Computed values

crystal  case  functional  remark  result
InGaZnO4 in the amorphous phase  O atom (neighbours Zn at 1.85 Å (which has 4 O), In at 2.01 Å (5 O), In at 2.08 Å (5 O)), non-defective cell, melt-quench realization 4, spectrum broadened by 1 eV, photon energies calibrated using the experimental ZnO peak  r²SCAN with a full core hole  not checked against measurements; a learned potential made the glass  O K-edge XAS peak cross-section (1st of 3 peaks) 0.92 Mb; oxygen K-edge photoabsorption cross section at peak 2 of 3 0.67 Mb; O K-edge NEXAFS cross section at the 3rd of 3 maxima 0.50 Mb
amorphous indium gallium zinc oxide with an atomic ratio of In:Ga:Zn = 2:1:1  O atom (neighbours Zn at 1.94 Å (which has 4 O), In at 2.05 Å (6 O), In at 2.11 Å (6 O)), non-defective cell, melt-quench realization 4, spectrum broadened by 1 eV, photon energies calibrated using the experimental ZnO peak  r²SCAN with half a core hole  not checked against measurements; a learned potential made the glass  O K-edge XAS peak cross-section (1st of 3 peaks) 1.05 Mb; oxygen K-edge photoabsorption cross section at peak 2 of 3 0.63 Mb; O K-edge NEXAFS cross section at the 3rd of 3 maxima 0.77 Mb
amorphous indium gallium zinc oxide with an atomic ratio of In:Ga:Zn = 1:1:2  O atom (neighbours Ga at 1.80 Å (which has 4 O), Zn at 1.91 Å (4 O), Zn at 1.95 Å (4 O)), non-defective cell, melt-quench realization 2, spectrum broadened by 1 eV, photon energies calibrated using the experimental ZnO peak  r²SCAN with half a core hole  not checked against measurements; a learned potential made the glass  O K-edge XAS peak cross-section (1st of 2 peaks) 1.12 Mb; oxygen K-edge photoabsorption cross section at peak 2 of 2 0.95 Mb
amorphous indium gallium zinc oxide with an atomic ratio of In:Ga:Zn = 4:2:3  O atom (neighbours In at 2.10 Å (which has 6 O), In at 2.11 Å (6 O), In at 2.17 Å (6 O), Zn at 2.34 Å (5 O)), non-defective cell, melt-quench realization 2, spectrum broadened by 1 eV, photon energies calibrated using the experimental ZnO peak  r²SCAN with half a core hole  not checked against measurements; a learned potential made the glass  O K-edge XAS peak cross-section (1st of 3 peaks) 1.06 Mb; oxygen K-edge photoabsorption cross section at peak 2 of 3 1.03 Mb; O K-edge NEXAFS cross section at the 3rd of 3 maxima 0.37 Mb
amorphous indium gallium zinc oxide with an atomic ratio of In:Ga:Zn = 5:1:6  O atom (neighbours Zn at 2.05 Å (which has 4 O), In at 2.08 Å (5 O), In at 2.17 Å (6 O), In at 2.18 Å (6 O)), non-defective cell, melt-quench realization 1, spectrum broadened by 1 eV, photon energies calibrated using the experimental ZnO peak  r²SCAN with half a core hole  not checked against measurements; a learned potential made the glass  O K-edge XAS peak cross-section (1st of 2 peaks) 0.86 Mb; oxygen K-edge photoabsorption cross section at peak 2 of 2 1.15 Mb
In2O3 in the amorphous phase  O atom (neighbours In at 2.11 Å (which has 5 O), In at 2.13 Å (6 O), In at 2.16 Å (6 O), In at 2.44 Å (5 O)), non-defective cell, melt-quench realization 4, spectrum broadened by 1 eV, photon energies calibrated using the experimental ZnO peak  r²SCAN with half a core hole  not checked against measurements; a learned potential made the glass  O K-edge XAS peak cross-section (1st of 2 peaks) 1.47 Mb; oxygen K-edge photoabsorption cross section at peak 2 of 2 0.90 Mb
amorphous indium gallium zinc oxide with an atomic ratio of In:Ga:Zn = 3:1:2  O atom (neighbours Zn at 1.96 Å (which has 4 O), In at 2.07 Å (5 O), In at 2.34 Å (6 O)), non-defective cell, melt-quench realization 3, spectrum broadened by 1 eV, photon energies calibrated using the experimental ZnO peak  r²SCAN with half a core hole  not checked against measurements; a learned potential made the glass  O K-edge XAS peak cross-section (1st of 3 peaks) 0.78 Mb; oxygen K-edge photoabsorption cross section at peak 2 of 3 1.11 Mb; O K-edge NEXAFS cross section at the 3rd of 3 maxima 0.50 Mb
indium zinc oxide (amorphous, 1 In per 1 Zn)  O atom (neighbours In at 2.05 Å (which has 5 O), In at 2.09 Å (5 O), In at 2.18 Å (6 O); 2.54 Å from the defect) at an O vacancy (charge 0; the missing O was bonded to 4 In; nearest metals In at 1.9 Å, In at 2.1 Å, In at 2.2 Å, In at 2.4 Å and Zn at 3.5 Å), 1 eV broadening, energies calibrated against the measured ZnO peak  LAK with a full core hole on r²SCAN geometries  not checked against measurements; a learned potential made the glass; it may ionize in a larger cell  O K-edge XAS peak cross-section (1st of 2 peaks) 0.89 Mb; oxygen K-edge photoabsorption cross section at peak 2 of 2 0.80 Mb